Computed values

compound, space group, case, functional, remark, highest phonon wavenumber at q = 0 (without LO–TO splitting) [cm⁻¹]
InAl6N7, R3m, -0.5% [0001] uniaxial strain, PBEsol, without LO-TO splitting, 862